Simulation summary

BEEF-vdW gives a (001)-oriented AuMg8Rh2 surface [C2/m] (12.4 Å thick layer) (remark: doubtful: it includes the strain energy of another functional's geometry) a surface energy of 1.2 J/m2.
r2SCAN+SOC gives the (110) surface of Ta2W [Cmcm] (9.4 Å film) (remark: doubtful: it includes the strain energy of another functional's geometry) a surface energy of 3.3 J/m2.
GAM predicts that a (10-11)-oriented PdPt2Si4 surface [R-3m] (9.9 Å thick layer) (remark: doubtful: it includes the strain energy of another functional's geometry) has a surface energy of 0.7 J/m2.
HSE06 predicts that a (101)-oriented CaCu4Zn2 surface [I4/mmm] (11.7 Å thick layer) (remark: doubtful: it includes the strain energy of another functional's geometry) has a surface energy of 1.2 J/m2.
r2SCAN gives a (11-20)-oriented BeHSbSr surface [P3m1] (8.4 Å thick layer) a surface energy of 0.8 J/m2.
r2SCAN gives the (100) surface of Y2Rh2Zn [C2/c] (4.8 Å film) a surface energy of 1.3 J/m2.
mBEEF predicts that a (010)-oriented zinc selenide surface [Pmmn] (12.3 Å thick layer) (remark: doubtful: it includes the strain energy of another functional's geometry) has a surface energy of 0.2 J/m2. In the lab, ZnSe (F-43m) shows a surface energy of 0.6 J/m² ((110) face, fracture energy, fracture experiments).
MACE-MPA-0 (machine-learned potential) predicts that the (110) surface of Nb5Mo4Cu [P4/mmm] (9.1 Å film) has a surface energy of 2.3 J/m2.